Simulation summary

Within rev-vdW-DF2, the Ni(CH2CHCH2)(CH2CHCH)–NiSi(010) adsorption system (nickel/silicon surface termination, Miller indices in the b < a < c setting) is found to have a net adsorbate charge (Bader partitioning of the electron density) of -1.81 e, an adsorption-induced work function change at a coverage of one adsorbate per 1.16 nm² of -0.77 eV and a highest unscaled harmonic adsorbate frequency ω_max of 3089 cm^-1.

Within HSE06, C on Si's site near the interface of nitrided SiO2 on the polar faces of 4H-SiC (defect 1.9 Å deep in amorphous SiO2 from interface no. 2, nitridated SiO2 on the C face of (000-1) 4H-SiC, at a site bound to 4 O) (remark: one site in one model; this method missed its lab check) is found to have a trap energy ET − EV for the +2/+1 transition, with EV of 4H-SiC of 0.23 eV, a +2/+1 defect level measured down from the conduction-band bottom of 4H-SiC of 2.90 eV, an ε(+2/+1) − E_VBM, a-SiO2 of 2.52 eV, a thermodynamic transition level (+2/+1), energy below the conduction band minimum of amorphous SiO2 of 4.95 eV, a trap energy ET − EV for the +1/0 transition, with EV of 4H-SiC of 0.55 eV and a +1/0 defect level measured down from the conduction-band bottom of 4H-SiC of 2.58 eV.